formula, space group, system, functional, remark, result
LiAgPtSn, "F-43m, no. 216", -, DFT (LDA), -, average volume per atom 15.9 Å^3/atom
TaVPd2Si4, "P4/mmm, no. 123", -, PET-MAD-S 1.6 (machine-learned potential), without LO-TO splitting, highest optical phonon frequency at Γ 318 cm-1
L12 Pt3Ag, "Pm-3m, no. 221", +2% [110] uniaxial strain, optB86b-vdW, -, density of states N(E) averaged over approximately E_F ± 0.2 eV 0.946 states/eV per atom; average electron speed at the Fermi level 4.092 10⁵ m/s; energy relative to the unstrained structure 3.068 meV per atom; axial stress under uniaxial loading (tensile positive) 2.896 GPa
Ba2HgO2Br2, "C2/m, no. 12", +2.4% [001] uniaxial strain, DFT (r2SCAN), without LO-TO splitting, highest optical phonon frequency at Γ 586 cm-1
ordered Ge0.3Si0.7, "Imm2, no. 44", -, DFT (r2SCAN), -, E_f 0.01 eV per atom
LaAlF6, Fm-3m, -, hybrid DFT (HSE06), -, computed E_g (direct) 9.294 eV
LaPdSi, "P-6m2, no. 187", +2.4% [1-100] uniaxial strain, hybrid DFT (HSE06), -, density of states N(E) averaged over approximately E_F ± 0.2 eV 0.583 states/eV per atom; average electron speed at the Fermi level 4.895 10⁵ m/s; energy relative to the unstrained structure 3.581 meV per atom; axial stress under uniaxial loading (tensile positive) 1.817 GPa
Ca7LaZn2, "Amm2, no. 38", -, DFT (r2SCAN), -, ρ_calc 2.609 g/cc; nearest-neighbor distance averaged over all atoms 3.384 Å; a-axis lattice constant 5.249 Å; b-axis lattice constant 5.281 Å; unit cell dimension c 25.27 Å; average distance from Ca to its 12 nearest neighbors 3.734 Å